monoclinic Sm2(CN2)3 (C2/m) by r²SCAN => highest principal lattice thermal conductivity (LTC) at room temperature from an r2SCAN phonon BTE calculation 11.28 W m-1 K-1
tetragonal YZn12 (I4/mmm) by r²SCAN => net magnetization 0.00 μ_B/atom
trigonal Hf2NbC3 (P-3m1) by r²SCAN => unscreened plasma frequency ω_p from the r²SCAN functional 4.81 eV, ρ(300 K) for 8 nm × 8 nm wire from r2SCAN 46.7 μΩ-cm, ρ_ph(77 K) from Ziman's formula with r2SCAN 2.82 μΩ-cm, electron transport lifetime τ_tr at room temperature (Drude model, r2SCAN) 7.8 fs, phonon-limited (1/ρ)(dρ/dT) at room temperature 0.447 % per K, ρ_max/ρ_min over crystal directions in r2SCAN 1.04
cubic GaZr3N4 (Pm-3m), (100) face by r²SCAN => E_surf 1.16 J/m^2
rhombohedral Ca3UO6 (R-3) by HSE => calculated electronic band gap 4.17 eV
Ti6Ga2N (P4/mmm), (001) surface by r²SCAN => E_surf 1.87 J/m^2
CuInSnS4 thiospinel (Imma) by r²SCAN => shear modulus G 35 GPa, elastic modulus 93 GPa
hexagonal LuMn3B2 (P6/mmm), (30-31) face by r²SCAN => electron work function 3.81 eV
double perovskite Sr2CuTeO6 by r2SCAN+U (remark: with a line 82% as strong at 366 cm⁻¹) => position of the strongest infrared absorption line 649 cm^-1
orthorhombic Mn4Fe3Al (Immm), (112) face by r²SCAN => E_surf 2.17 J/m^2
tetragonal Gd2O2Te (I4/mmm) by derived from displacements and Berry phases for the dielectric response (r2SCAN) => ω_min of the polar optical modes 66 cm^-1
cubic YZr2Sn (Fm-3m), (210) face by r²SCAN => electron work function 3.06 eV